DFT results

Q: What does PBEsol on rescaled r2SCAN geometries give for a self-supporting film (orientation (100), thickness 0.76 nm) of Rh [Fm-3m] (slab of 4 atomic layers, ordered N adlayer (6.9 atoms/nm²) on the top surface) (remark: not checked against measurements)?
A: The adsorption energy per N atom (against ½ N2, negative if bound, without zero-point energy) is -1.03 eV.

Task: estimate the DFT (r2SCAN) result for a self-supporting film (orientation (111), thickness 0.74 nm) of NiAl [Pm-3m] (9 atomic layers, Al-terminated on both sides, ordered N adlayer of 7.1 atoms/nm² on the top surface) (remark: not checked against measurements).
Answer: adsorption energy per N atom (against ½ N2, negative if bound, without zero-point energy) -0.33 eV

Q: What does RPBE on rescaled r2SCAN geometries give for a free-standing 1.18 nm thick (111) film of Al3Sc [Pm-3m] (5 atomic layers, with 3.5 N atoms/nm² adsorbed in an ordered layer on the top face) (remark: not checked against measurements)?
A: The adsorption energy per N atom (against ½ N2, negative if bound, without zero-point energy) is -0.93 eV.

Q: What does RPBE on rescaled r2SCAN geometries give for a self-supporting film (orientation (10-10), thickness 1.17 nm) of Ru [P63/mmc] (10 atomic planes, Ru termination top and bottom with bulk-truncated d_12 = 0.78 Å, ordered N adsorption on the top side, coverage 8.7 atoms/nm²) (remark: not checked against measurements)?
A: The adsorption energy per N atom (against ½ N2, negative if bound, without zero-point energy) is -0.09 eV.

Q: What does DFT (r2SCAN) give for a self-supporting film (orientation (001), thickness 1.7 nm) of TiSi2 [Fddd] (slab of 8 atomic planes plus an ordered array of 5.1 nitrogen adatoms per nm² on the upper face, indexed with a shortest and c longest) (remark: not checked against measurements; magnetic here, unlike the bulk, perhaps spuriously)?
A: The adsorption energy per N atom (against ½ N2, negative if bound, without zero-point energy) is -1.57 eV.